First-principles data

At the ωB97M-V/SMD//B3LYP-D4 with no outer waters level, [Ce(C3H3O4)(H2O)7]3+ (solvent: water) (tricapped trigonal prismatic, singlet, ligand bound by 2 carboxyl O, protonated at carboxyl O; ligand, in any protonation state: malonate) shows an IAO charge on Ce of 1.48 e, a malonate ligand IAO charge of -0.14 e, a ⟨q_IAO⟩ of the H₂O ligands of 0.24 e and a partial charge on the most positive H atom from intrinsic atomic orbital analysis of 0.444 e.

At the ωB97M-V/SMD//B3LYP-D4 with no outer waters level, [Ce(H2PO4)2(H2O)7]²⁺ in aqueous solution (tricapped trigonal prismatic, singlet, ligand bound by 2 phosphoryl O, protonated at phosphoryl O ×4; ligand, in any protonation state: phosphate) shows an IAO charge on Ce of 1.43 e, a mean q_IAO per H2PO4 ligand of -0.46 e, a ⟨q_IAO⟩ of the H₂O ligands of 0.21 e and a partial charge on the most positive H atom from intrinsic atomic orbital analysis of 0.441 e.